Computed values

| Crystal | Symmetry | Method | E<sub>form</sub> [eV per atom] |
|---|---|---|---|
| rhombohedral Mn2AsBr | No. 160 | LDA | -0.1 |
| GeAs2S4 | Pnma | PBE | -0.2 |
| Ti<sub>4</sub>Ni<sub>3</sub>P<sub>8</sub> | #115 | PBE | -0.8 |
| Hg<sub>2</sub>ZnS<sub>2</sub>Se | #156 | r²SCAN | -0.4 |